At the harmonic transition-state theory on rev-vdW-DF2 level, the decomposition of NiCl2* to NiCl* + Cl* over Al/Ni-terminated NiAl(110) in the presence of coadsorbed C2H5 (5.3 nm⁻²) (0.94 nm² cell) (remark: this method missed its lab check on clean surfaces' barriers; the layer has a lower arrangement that the search missed; the saddle has no imaginary mode on a rigid slab; counts from the reactant's rearranged layer; the top may be too high, as its layer is in a higher form than the reactant's) shows a common logarithm of the reaction probability per surface collision from the gas phase at 300 °C, layer blocking not included of 0.0.
According to r²SCAN+rVV10, the ligand transfer F* + SiI(CH3)3 → I* + SiF(CH3)3, which hands I to the added Al atom (originally bonded to 5 F) on α-AlF3(01-12) with a single AlF3 ad-unit (1.92 nm² cell) (remark: not checked against measurements; the product has a lower form) has a ΔE (separated reactants → separated products) of 0.88 eV and an E_des(product) of 1.56 eV.
According to rev-vdW-DF2, the reaction Cu(iPr-amd)* → Cu(CH3CH(CH2)NC(CH3)NCH(CH3)CH3)* + H* on Al-terminated θ-CuAl2(001) precovered with 2.7 CH3CH(CH2)CH3 per nm² (1.83 nm² cell, iPr-amd: N,N'-diisopropylacetamidinate) (remark: this method missed its lab check on clean surfaces' barriers; the surface itself rearranges; the layer rearranges into a lower form than its reference; counts from the reactant's rearranged layer; the search may have missed a lower arrangement of the layer) has a forward barrier Ea,fwd, referenced to the adsorbed reactant of 1.79 eV.
At the LDA on r²SCAN+rVV10 geometries level, a shorted ferroelectric capacitor with P4mm PbZr0.5Ti0.5O3(001) meeting the terminal Rh plane of RhAl(001) at both interfaces (16 cation planes thick, ending in (Zr,Ti)O2 below and PbO above, ordered alloy, CsCl-type RhAl strained to fit the film, abrupt single-domain model, polarized away from the top interface) (remark: the same calculation in HSE06 missed its lab check; the electrode is strained by up to 5.2%; a band edge is near the Fermi level in r2SCAN+rVV10, so carriers may spill into the film) shows an electron Schottky barrier height with polarization pointing away from the interface of 1.34 eV, an electron SBH at the interface on the head side of the polarization vector of -0.15 eV, a p-type Schottky barrier with polarisation pointing away from the interface of 1.02 eV and a Φp (P pointing toward the interface) of 2.51 eV.
At the r²SCAN level, the strontium-hydrogen pair (Sr_Hf–H_i) in polar orthorhombic HfO2 (No. 29) (charge -1, C1 symmetry) (remark: the structure may be metastable in r2SCAN) shows a bond length r(H–O) in the defect centre of 0.971 angstrom, a H···O distance from the defect H atom to the nearest acceptor it points toward of 2.079 angstrom and a total spin magnetic moment of 0 μB.
According to r²SCAN, an In atom (bonded to 5 O; 3.25 Å from the defect) at an O vacancy holding two H (charge +2; as one H on metal and a hydroxyl; the missing O was bonded to 1 In and 2 Zn; nearest metals Zn at 1.9 Å, Zn at 2.0 Å, In at 2.1 Å, In at 3.3 Å and Ga at 3.4 Å) in amorphous multicomponent oxide with In, Ga and Zn cations in a mole ratio of 3:1:2 (remark: not checked against measurements; a learned potential made the glass; without the cell's charged background, about 0.2 eV higher per unit of positive charge; with the core hole its sign may differ) has an In 1s binding energy shift without final-state effects, relative to the In average in the defect-free film of 0.46 eV and a change in the atom's initial-state In 1s binding energy on introducing the defect of 0.06 eV.
According to ωB97M-V/SMD//B3LYP-D4, the aqueous acid etch step on an oxidized Zr nitride surface (cluster ZrF3-NH2, Zr-N bond hydrolyzed with H3O⁺) (3 further explicit waters, etchant at 1 mol/L, hydrolysis) (remark: this method missed its lab check; the metal has fewer neighbors than in many solids, so may react far more easily than its film; the metal may hold too few waters; ωB97M-V's barriers on metals are below measured ones) has a Gibbs energy of activation at 25 °C taken as the largest increase from the reactants or any preceding minimum of 42.5 kJ/mol and a base-10 logarithm of the per-bond Eyring rate in s⁻¹ at 25 °C and an etchant concentration of 1 mol L⁻¹ of 5.3.
According to r²SCAN+rVV10, the reaction Se-Se + H2O → Se-OH + H-Se of one molecule with one Se-Se bond in As2Se3 with an amorphous structure (at one 2.36 Å bond picked as typical, with the attacked Se bonded to 1 Se and 1 As, and the leaving Se to 1 Se and 1 As at an angle of 108° to the bond) (remark: this method missed its lab check on reaction energies; a learned potential made the glass) has an overall reaction energy from the free gas molecule and guest-free glass to the product (negative if downhill) of 1.19 eV.
According to DFT-LDA, an α-In2Se3-type monolayer of In2Se2Te (Se-In-Se-In-Te from the bottom) (the polar form is the one with its fourfold metal below, in a form with the polarity reversed, on its own relaxed lattice) (remark: not checked against measurements; rough, as the gap is nearly or fully closed; the gap closes away from the polar form, so it's sensitive to the k-mesh) has an energy relative to the polar phase of 3.02 meV per 5-atom cell.
At the r²SCAN molecular dynamics level, one impact of a neutral 50 eV Ar atom on Cl-Si(100)(2×1) with one Si-Cl bond on each dimer atom (incident at 30° from the normal, on a line that passes 1.64 Å from Cl 1.9 Å above the top and 1.67 Å from Si at the top, slab at 0 K, at the moment of the greatest force on the projectile) (remark: the slab is thin for this impact; one trajectory, not a mean) shows a depth of the projectile relative to the highest host atom (positive below, negative above) of 2.70 angstrom.
According to r²SCAN+rVV10, a Ti atom (in Cl3Ti; bonded to 3 Cl, and to As of the surface) of the adsorbed product of the step TiCl4 → TiCl3* + Cl* on clean (110) surface of InAs (coverage 0.64 per nm²) (remark: the product may have lower forms) has a shortest Ti–Cl bond length of 2.17 angstrom, a longest Ti–Cl bond length of 2.23 angstrom, a length of the Ti-As bond to the substrate of 2.43 angstrom and a height above the topmost non-hydrogen atom of the adsorbate-free surface of 1.5 angstrom.
According to HSE06 on r²SCAN geometries, an O atom (bonded to 2 Ga and 1 Zn at 1.83 to 1.93 Å) (the higher in coupling of 2 such) in amorphous Ga-Zn-O with Ga:Zn = 2:1 (defect-free, quenched sample 8) (remark: such values missed their lab check; a learned potential made the glass) has a C_Q(¹⁷O) of 5.46 MHz.